Computed values

Task: estimate the PBEsol result for the fcc Cu(111)/hcp Ru(0001)/fcc Cu(111) junction with 4 atomic layers of Ru (bottom-up layer order, 13:12:13 surface meshes in the common cell, largest strain 1.8%, in-plane misorientation of close-packed rows 16° between layers 1 and 2 and 16° between layers 2 and 3, crystal axes of the two leads aligned) (remark: the same calculation in r2SCAN missed its lab check; an idealized interface).
Answer: work of adhesion (between the Ru and the upper Cu) 3.53 J/m²

Q: What does RPBE give for the TaN(111) (B1, N-terminated)/Ir(111) (A1) heterojunction (from bottom to top, interface supercell of 3:4 surface cells, strain no more than 0.5%, close-packed rows 30° off those of the crystal before) (remark: the same calculation in r2SCAN missed its lab check; an idealized interface)?
A: The work of adhesion (between the lower TaN and the upper Ir) is 0.52 J/m².

Q: What does r2SCAN give for the hcp Ru(0001) / Zr-terminated CrB-type ZrSi(010) junction (listed from the bottom up, matched at 15:7 surface cells, strained by up to 2.1%, each crystal's close-packed rows turned from the last one's by 5°) (remark: this method missed its lab check; an idealized interface; it has moments that may be an artifact)?
A: The work of adhesion (between the lower Ru and the upper ZrSi) is 3.54 J/m².

Task: estimate the PBEsol result for the D513 Ni2Al3(11-20) / 7 atomic planes of Ta-terminated rock-salt TaN(111) / D513 Ni2Al3(11-20) junction (bottom layer first, 4, 16 and 4 surface cells matched in that order, strain at most 2.1%, close-packed rows parallel) (remark: the same calculation in r2SCAN missed its lab check; an idealized interface).
Answer: work of adhesion (between the TaN and the upper Ni2Al3) 4.14 J/m²